amorphous Ga2O3, O atom (bonded to 3 Ga at 1.86 to 1.94 Å), defect-free, quenched sample 8 | HSE06 on r2SCAN geometries (remark: such values missed their lab check; a learned potential made the glass) | quadrupole coupling C_Q of ¹⁷O 6.87 MHz
amorphous In-Ga-Zn oxide (In:Ga:Zn = 1:1:2), O atom (bonded to 2 In and 1 Zn; to 2 In and 2 Zn without the defect; 2.91 Å from the defect) at an O vacancy holding one H (charge -1; as H on metal; the missing O was bonded to 1 In, 1 Ga and 2 Zn; nearest metals In at 1.6 Å, Ga at 1.6 Å, Zn at 2.5 Å, Ga at 2.9 Å and Zn at 2.9 Å) | r2SCAN (remark: such values missed their lab check; a learned potential made the glass; metals trap two of the electrons, and in HSE06 such forms are almost never as stable as charge +1) | quadrupole coupling C_Q of ¹⁷O -4.80 MHz | field-gradient asymmetry η 0.72
amorphous In-Zn-O with In:Zn = 1:1, O atom (bonded to 2 In and 1 Zn at 1.87 to 2.28 Å), defect-free, quenched sample 6 | r2SCAN (remark: such values missed their lab check; a learned potential made the glass) | quadrupole coupling C_Q of ¹⁷O 4.28 MHz | field-gradient asymmetry η 0.14
amorphous Ga-Zn-O with Ga:Zn = 1:5, O atom (neighbours Zn at 1.98 Å (which has 4 O), Zn at 2.02 Å (4 O), Zn at 2.10 Å (3 O), Zn at 2.16 Å (4 O), Zn at 2.30 Å (4 O); 2.86 Å from the defect) at an O vacancy (charge 0; the missing O was bonded to 4 Zn; nearest metals Zn at 1.5 Å, Zn at 1.5 Å, Zn at 1.9 Å, Zn at 2.4 Å and Zn at 3.4 Å) | LAK on r2SCAN geometries (remark: such values missed their lab check; a learned potential made the glass) | quadrupole coupling C_Q of ¹⁷O -1.68 MHz | field-gradient asymmetry η 0.68
amorphous In-Ga-Zn oxide (In:Ga:Zn = 10:1:1), O atom (neighbours In at 2.15 Å (which has 5 O), In at 2.16 Å (5 O), In at 2.16 Å (4 O), In at 2.52 Å (5 O); 2.48 Å from the defect) at an O vacancy holding one H (charge -1; as H on metal; the missing O was bonded to 3 In and 1 Ga; nearest metals In at 1.8 Å, Ga at 1.9 Å, In at 2.4 Å, In at 2.8 Å and In at 3.4 Å) | r2SCAN (remark: such values missed their lab check; a learned potential made the glass; it may ionize in a larger cell; metals trap two of the electrons, and in HSE06 such forms are almost never as stable as charge +1) | quadrupole coupling C_Q of ¹⁷O 3.24 MHz | field-gradient asymmetry η 0.55
amorphous In-Ga oxide (In:Ga = 1:1), O atom (bonded to 3 In at 2.05 to 2.13 Å), defect-free, quenched sample 7 | HSE06 on r2SCAN geometries (remark: such values missed their lab check; a learned potential made the glass) | quadrupole coupling C_Q of ¹⁷O 5.33 MHz
amorphous InGaZnO_x (In/Ga/Zn molar ratio 1/4/1), O atom (bonded to 1 In and 2 Ga at 1.86 to 2.11 Å), defect-free, quenched sample 7 | r2SCAN (remark: such values missed their lab check; a learned potential made the glass) | quadrupole coupling C_Q of ¹⁷O 5.59 MHz | field-gradient asymmetry η 0.24
amorphous InGaZnO_x (In/Ga/Zn molar ratio 1/2/1), O atom (bonded to 2 Ga and 1 Zn at 1.88 to 2.03 Å), defect-free, quenched sample 5 | HSE06 on r2SCAN geometries (remark: such values missed their lab check; a learned potential made the glass) | quadrupole coupling C_Q of ¹⁷O 4.01 MHz
amorphous In-Ga oxide (In:Ga = 1:5), O atom (bonded to 3 Ga at 1.86 to 1.94 Å) (the lower in coupling of 2 such), defect-free, quenched sample 7 | r2SCAN (remark: such values missed their lab check; a learned potential made the glass) | quadrupole coupling C_Q of ¹⁷O 5.15 MHz | field-gradient asymmetry η 0.27
amorphous Ga-Zn-O with Ga:Zn = 2:1, O atom (bonded to 1 Ga and 2 Zn; to 1 Ga and 3 Zn without the defect; 2.95 Å from the defect) at an O vacancy (charge +2; the missing O was bonded to 2 Ga and 1 Zn; nearest metals Zn at 2.4 Å, Ga at 2.5 Å, Ga at 2.8 Å, Ga at 2.9 Å and Zn at 3.3 Å) | HSE06 on r2SCAN geometries (remark: such values missed their lab check; a learned potential made the glass) | quadrupole coupling C_Q of ¹⁷O 5.02 MHz
amorphous Ga-Zn-O with Ga:Zn = 5:1, O atom (bonded to 3 Ga; 3.27 Å from the defect) at interstitial H (charge +1; as a hydroxyl; nearest metals Ga at 2.3 Å, Zn at 2.3 Å, Ga at 2.6 Å, Ga at 2.7 Å and Ga at 2.8 Å) | HSE06 on r2SCAN geometries (remark: such values missed their lab check; a learned potential made the glass; includes a lasting rearrangement of the glass) | quadrupole coupling C_Q of ¹⁷O 4.41 MHz
amorphous In-Ga-O with In:Ga = 2:1, O atom (bonded to 4 In; to 4 In and 1 Ga without the defect; 2.66 Å from the defect) at an O vacancy (charge +2; the missing O was bonded to 4 In; nearest metals In at 1.8 Å, In at 2.3 Å, In at 2.5 Å, In at 2.8 Å and Ga at 3.5 Å) | r2SCAN (remark: such values missed their lab check; a learned potential made the glass; includes a lasting rearrangement of the glass; the sign means little, as η is near 1) | quadrupole coupling C_Q of ¹⁷O 2.98 MHz | field-gradient asymmetry η 0.91
amorphous Ga-Zn-O with Ga:Zn = 1:2, O atom (bonded to 1 Ga and 3 Zn at 1.90 to 2.19 Å), defect-free, quenched sample 3 | r2SCAN (remark: such values missed their lab check; a learned potential made the glass) | quadrupole coupling C_Q of ¹⁷O 3.03 MHz | field-gradient asymmetry η 0.39
amorphous In-Zn-O with In:Zn = 1:3, O atom (bonded to 3 In at 2.08 to 2.13 Å), defect-free, quenched sample 5 | HSE06 on r2SCAN geometries (remark: such values missed their lab check; a learned potential made the glass) | quadrupole coupling C_Q of ¹⁷O 4.58 MHz
amorphous InGaZnO_x (In/Ga/Zn molar ratio 2/3/1), O atom (bonded to 2 In and 2 Ga at 1.86 to 2.62 Å), defect-free, quenched sample 3 | r2SCAN (remark: such values missed their lab check; a learned potential made the glass) | quadrupole coupling C_Q of ¹⁷O -2.90 MHz | field-gradient asymmetry η 0.50
amorphous In-Ga-Zn oxide (In:Ga:Zn = 2:1:3), O atom (bonded to 1 Ga and 3 Zn; 3.48 Å from the defect) at interstitial H (charge -1; as a hydroxyl; nearest metals Zn at 2.5 Å, Zn at 2.5 Å, In at 2.7 Å, Ga at 2.7 Å and Zn at 3.2 Å) | HSE06 on r2SCAN geometries (remark: such values missed their lab check; a learned potential made the glass; it may ionize in a larger cell; metals trap two of the electrons, and in HSE06 such forms are almost never as stable as charge +1) | quadrupole coupling C_Q of ¹⁷O -1.80 MHz
amorphous In-Ga-O with In:Ga = 3:1, O atom (bonded to 3 In and 1 Ga; 2.94 Å from the defect) at an O vacancy (charge 0; the missing O was bonded to 2 In and 1 Ga; nearest metals In at 1.6 Å, Ga at 1.6 Å, In at 2.3 Å, In at 3.2 Å and Ga at 3.5 Å) | r2SCAN (remark: such values missed their lab check; a learned potential made the glass) | quadrupole coupling C_Q of ¹⁷O 2.70 MHz | field-gradient asymmetry η 0.48
amorphous In-Ga-Zn oxide (In:Ga:Zn = 3:2:1), O atom (bonded to 3 In and 1 Ga; 3.84 Å from the defect) at an O vacancy holding one H (charge -1; as H on metal; the missing O was bonded to 1 In, 1 Ga and 1 Zn; nearest metals In at 1.7 Å, Ga at 1.8 Å, Ga at 2.7 Å, Ga at 3.1 Å and In at 3.7 Å) | HSE06 on r2SCAN geometries (remark: such values missed their lab check; a learned potential made the glass; metals trap two of the electrons, and in HSE06 such forms are almost never as stable as charge +1; includes a lasting rearrangement of the glass) | quadrupole coupling C_Q of ¹⁷O -2.19 MHz
amorphous In-Ga-Zn oxide (In:Ga:Zn = 1:3:2), O atom (bonded to 1 In, 1 Ga and 1 Zn at 1.88 to 2.21 Å), defect-free, quenched sample 6 | r2SCAN (remark: such values missed their lab check; a learned potential made the glass) | quadrupole coupling C_Q of ¹⁷O -3.63 MHz | field-gradient asymmetry η 0.42
amorphous In-Zn-O with In:Zn = 1:2, O atom (bonded to 4 Zn; 3.71 Å from the defect) at interstitial H (charge -1; as a hydroxyl; nearest metals Zn at 2.2 Å, Zn at 2.2 Å, Zn at 2.6 Å, In at 2.7 Å and In at 2.9 Å) | HSE06 on r2SCAN geometries (remark: such values missed their lab check; a learned potential made the glass; it may ionize in a larger cell; metals trap two of the electrons, and in HSE06 such forms are almost never as stable as charge +1) | quadrupole coupling C_Q of ¹⁷O 1.89 MHz
amorphous In-Zn oxide (In:Zn = 2:1), O atom (neighbours In at 2.12 Å (which has 6 O), In at 2.12 Å (3 O), In at 2.13 Å (5 O), In at 2.42 Å (6 O); 2.65 Å from the defect) at an O vacancy holding two H (charge 0; as two H on metals; the missing O was bonded to 4 In; nearest metals In at 1.7 Å, In at 2.4 Å, In at 2.4 Å, In at 2.8 Å and Zn at 3.7 Å) | HSE06 on r2SCAN geometries (remark: such values missed their lab check; a learned potential made the glass; includes a lasting rearrangement of the glass) | quadrupole coupling C_Q of ¹⁷O 3.17 MHz | field-gradient asymmetry η 0.49
amorphous In-Zn-O with In:Zn = 1:5, O atom (bonded to 4 Zn; 2.33 Å from the defect) at an O vacancy holding one H (charge +1; as H on metal; the missing O was bonded to 1 In and 3 Zn; nearest metals Zn at 2.1 Å, Zn at 2.2 Å, Zn at 2.4 Å, In at 2.4 Å and Zn at 3.1 Å) | HSE06 on r2SCAN geometries (remark: such values missed their lab check; a learned potential made the glass) | quadrupole coupling C_Q of ¹⁷O -2.42 MHz
amorphous In-Ga oxide (In:Ga = 1:2), O atom (bonded to 2 In and 2 Ga; 3.92 Å from the defect) at interstitial H (charge -1; as a hydroxyl; nearest metals Ga at 2.4 Å, In at 2.8 Å, Ga at 2.9 Å, Ga at 3.1 Å and Ga at 3.4 Å) | r2SCAN (remark: such values missed their lab check; a learned potential made the glass; metals trap two of the electrons, and in HSE06 such forms are almost never as stable as charge +1) | quadrupole coupling C_Q of ¹⁷O 1.75 MHz | field-gradient asymmetry η 0.87
amorphous InGaZnO_x (In/Ga/Zn molar ratio 2/1/2), O atom (bonded to 2 In and 2 Zn; to 2 In and 1 Zn without the defect; 3.84 Å from the defect) at interstitial H (charge -1; as H on metal; nearest metals In at 1.8 Å, Zn at 1.9 Å, Ga at 2.7 Å, Zn at 2.8 Å and In at 3.6 Å) | r2SCAN (remark: such values missed their lab check; a learned potential made the glass; usually not the lowest form at this charge; includes a lasting rearrangement of the glass) | quadrupole coupling C_Q of ¹⁷O 3.19 MHz | field-gradient asymmetry η 0.32